r²SCAN predicts that a lead-on-gallium substitution (Pb_Ga) in GaAl4N5 (space group I4/m) (substitution level 1/4) has a total spin moment m_s of the cell of 1 Bohr magnetons and a maximum spin magnetic moment on a single atom of 0.218 Bohr magnetons. HSEsol gives BaIrAs2(0 0 1) surface (space group Cmcm) (slab thickness = 4.5 Å) an average DOS within approximately ±0.2 eV of the Fermi level of 0.389 states/eV per atom. WC predicts that Co3Cu (space group P-6m2) has an average DOS within approximately ±0.4 eV of the Fermi level of 0.982 states/eV per atom, a degree of spin polarisation around E_F of -54.80 % and a maximum spin magnetic moment on a single atom of 1.655 Bohr magnetons. HSE predicts that a gold-on-copper substitution (Au_Cu) in Y2Rh3Cu (space group R-3m) (substitution level 1/4) has a substitution energy of -0.26 eV. r²SCAN predicts that an arsenic-on-tin substitution (As_Sn) in V3Sn (space group P4/mmm) (substitution level 1/8) has a lattice parameter along the a axis of 4.105 angstrom, a unit-cell parameter c of 3.522 angstrom, an avg. dopant–NN distance (12 neighbors) of 2.717 angstrom and a lattice volume change on a per-atom basis of -1.471 %. r²SCAN+D3(BJ)-ATM predicts that a sheet of ZrS2Br2 (space group P-1) (2 layers thick) has an electron band mass of 3.27 m_0. r²SCAN gives PtCu2Al (space group P4/mmm) a lattice parameter along the a axis of 3.671 angstrom and a unit-cell parameter c of 3.860 angstrom. GGA-PBEsol predicts that the (10-10) surface of V2W7 (space group P-3m1) (15.2 Å film) has a calculated E_g of 0.00 eV. HSE predicts that a barium-on-rubidium substitution (Ba_Rb) (10-fold site) in Rb4SSe (space group R-3m) (substitution level 1/16) (remark: doubtful) has a total spin moment m_s of the cell of 1 Bohr magnetons. r²SCAN predicts that neutral aluminum on the rhodium site (Al_Rh) in Rh2CuAl (space group P4/mmm) (32 atoms per supercell) has an average DOS within approximately ±0.4 eV of the Fermi level of 0.664 states/eV per atom. HSE gives a phosphorus-on-carbon substitution (P_C) in BaNCOI (space group Pnma) (substitution level 1/8) a lattice parameter along the a axis of 8.652 angstrom, a b of 4.660 angstrom, a unit-cell parameter c of 12.09 angstrom, an avg. dopant–NN distance (2 neighbors) of 1.521 angstrom and a lattice volume change on a per-atom basis of 0.997 %. TM predicts that the (11-20) surface of PtAuAg2 (space group R-3m) (4.2 Å film) has a calculated E_g of 0.00 eV.